DFT results

Calculations on the magnesium zinc oxide MgZnO2 (R-3m) (+2% strain along the [1-100] axis, no transverse cell relaxation) with rigid-ion Morse (force field) yield a strain energy of 3.603 meV per atom and an axial stress under uniaxial loading (tensile positive) of 6.080 GPa.
Calculations on a sheet of GeSnS2Se2 with HSE06 hybrid DFT yield a VBM depth below vacuum of 6.29 eV.
With r2SCAN meta-GGA, we obtain for the Ti-Co-Al compound TiCoAl2 (Fm-3m) a formation energy of -0.28 eV/atom.
Calculations on K3NaCrCl6 (R-3m) (at 2 GPa) with HSE06 hybrid DFT yield a maximum spin magnetic moment on a single atom of 3.749 μ_B.
Calculations on Sn2CGe (P3m1) with PET-OMat-S (machine-learned potential) (remark: without LO-TO splitting) yield a maximum zone-center phonon frequency (no LO-TO splitting) of 525 1/cm.
Calculations on hexagonal cesium chromium trichloride (P63/mmc) (FM state) with DFT-LDA yield a net magnetization of 0.80 μ_B/atom.
In experiments on Mg (hcp, P63/mmc), the bulk modulus is 35.5 GPa (298 K, self-consistent average of single-crystal elastic constants). Calculations on dhcp magnesium (P63/mmc) (initial symmetry P63/mmc) with DFT (PBE) yield an incompressibility of 36 GPa.
With rVV10, we obtain for hexagonal GST (P-3m1) an average volume per atom of 31.6 Å3/atom.
Calculations on the Nb-Hg compound NbHg (Pmma) with r2SCAN meta-GGA yield a D_calc of 12.80 g/cm3, a ⟨dNN⟩ of 2.899 Å, a lattice constant a of 4.814 Å, a b-axis length of 3.005 Å, a unit-cell edge length c of 5.264 Å and a mean Hg-site bond distance (CN = 12) of 3.004 Å.
With r2SCAN+D4, we obtain for the aluminum bismuth oxide AlBiO3 (R-3) (+2.4% biaxial strain parallel to (0001), zero out-of-plane strain) a wavenumber of the lowest-lying optical phonon at the Brillouin zone centre (negative if imaginary) of 107.8 1/cm.
Calculations on W3Mo5N8 (Cm) (+1.5% uniaxial strain along [001]) with r2SCAN+rVV10 yield a DOS within ~0.4 eV of EF of 0.364 states/eV per atom, a strain energy of 3.985 meV per atom and an axial stress under uniaxial loading (tensile positive) of 8.408 GPa.
With DFT-LDA, we obtain for ilmenite-type magnesium metasilicate an electron band mass of 0.41 m_0.
With GFN1-xTB (tight binding), we obtain for TaSi4C3Ge2 (P3m1) a DOS within ~0.2 eV of EF of 0.415 states/eV per atom.
With DFT-LDA, we obtain for the hafnium titanium nitride HfTi2N3 (I4/mmm) (+2.25% (001) biaxial strain) a DOS within ~0.2 eV of EF of 0.408 states/eV per atom.
Calculations on Au3Ag3Sn2 (Pmm2) with DFT (PBEsol) yield a lattice constant a of 3.024 Å, a b-axis length of 9.382 Å, a unit-cell edge length c of 5.308 Å, a D_calc of 12.70 g/cm3, a ⟨dNN⟩ of 2.875 Å and a smallest first-neighbour distance of tin of 2.994 Å.
Measurements on LiNbO3 (R3c) find an optical gap of 3.8 eV (optical absorption). With DFT (PBEsol), we obtain for ilmenite-type LiNbO3 (R-3) a calculated bandgap energy of 3.95 eV.